formula, symmetry, functional, result
CaGaAlS4, P4/nbm, GGA-PBEsol, elastic constant C13 19.25 GPa; elastic constant C33 133.4 GPa; elastic constant C44 24.18 GPa; Poisson's ratio (Hill average) 0.245; longitudinal speed of sound in a polycrystal 5.147 km/s; transverse speed of sound in a polycrystal 2.990 km/s
ordered Ba0.5Sr0.5F, R-3m, BLYP, elastic constant C13 24.15 GPa; elastic constant C33 61.79 GPa; elastic constant C44 13.49 GPa; Poisson's ratio (Hill average) 0.322; longitudinal speed of sound in a polycrystal 3.901 km/s; transverse speed of sound in a polycrystal 1.997 km/s
KLaPo2, P63/mmc, GGA-PBEsol, elastic constant C13 15.66 GPa; elastic constant C33 35.94 GPa; elastic constant C44 14.34 GPa; Poisson's ratio (Hill average) 0.269; longitudinal speed of sound in a polycrystal 2.593 km/s; transverse speed of sound in a polycrystal 1.458 km/s
Zr3S2Se4, R3, rVV10, elastic constant C13 11.46 GPa; elastic constant C33 42.80 GPa; elastic constant C44 10.54 GPa; Poisson's ratio (Hill average) 0.240
CsYSe2, P-3m1, GGA-PBEsol, elastic constant C13 20.02 GPa; elastic constant C33 83.29 GPa; elastic constant C44 18.58 GPa; Poisson's ratio (Hill average) 0.266; longitudinal speed of sound in a polycrystal 3.627 km/s; transverse speed of sound in a polycrystal 2.049 km/s
NbRhIr2, P4/mmm, GGA-PBEsol, elastic constant C13 229.4 GPa; elastic constant C33 516.7 GPa; elastic constant C44 246.1 GPa; Drude plasma energy (mean over directions) 5.665 eV; Drude plasma energy (in the basal plane) 5.786 eV; Drude plasma energy (along c) 5.416 eV
AlSc2Hf, P4/mmm, GGA-PBEsol, elastic constant C13 71.75 GPa; elastic constant C33 102.5 GPa; elastic constant C44 86.92 GPa; Drude plasma energy (mean over directions) 3.711 eV; Drude plasma energy (in the basal plane) 3.971 eV; Drude plasma energy (along c) 3.124 eV
ZnHgGe2O6, R3, GGA-PBEsol, elastic constant C13 104.8 GPa; elastic constant C33 289.9 GPa; elastic constant C44 81.58 GPa; Poisson's ratio (Hill average) 0.283; longitudinal speed of sound in a polycrystal 6.218 km/s; transverse speed of sound in a polycrystal 3.421 km/s